Computed values

MoPt2Cu (space group P4/mmm), (110) surface, 3.9 Å film
functional: EAM (force field)
surface energy γ: 2.3 J m-2

barium silver oxide (Ba$_{2}$AgO$_{3}$) (space group Immm), chlorine incorporated on the oxygen sublattice (next to 2 Ag), 1 out of 15
functional: DFT (r2SCAN)
remark: doubtful: two programs disagree under PBEsol
c: 13.52 Å

barium scandium phosphide (Ba$_{2}$ScP$_{2}$) (space group C2/c), selenium incorporated on the phosphorus sublattice, 1 out of 12
functional: DFT (r2SCAN)
density of states N(E) averaged over approximately E$_{F}$ ± 0.4 eV: 0.619 states/eV per atom

rubidium erbium oxide (RbErO$_{2}$) (space group R$\bar{3}$m), zirconium incorporated on the erbium sublattice, 1 out of 7
functional: SevenNet-0 (machine-learned potential)
energy of substitution: 0.3 eV